Computed values

| compound | case | functional | remark | domain-wall energy per unit length (negative when stripes are favoured) [meV/Å] | wall width (from the steepest gradient between rows) [Å] | maximum polar displacement within a domain as a fraction of the single-domain value |
|---|---|---|---|---|---|---|
| an uncharged 180° domain wall in an SnS-type monolayer of SnTe | at +4% strain along the armchair axis with the other axis held, started between two rows, two walls per 10 cells | r2SCAN+rVV10 | not checked against measurements; the wall may be at a saddle, and functionals differ widely | 46.20 | 8.3 | 0.98 |